Computed values

According to r2SCAN+rVV10, the etch step I(g) → I (on its neighbour Si), with the surface's Si-Si (the named bond) parted, and Si-H formed (the first reaction of I• near the Si-Si dimer bond of (*Si)2(*SiH)SiI) on mono-H-terminated Si(100)-(2×1) (one H bonded to each dimer atom) (1.18 nm² cell) has a length of the Si–I bond formed in the reaction, in the product geometry of 2.47 Å.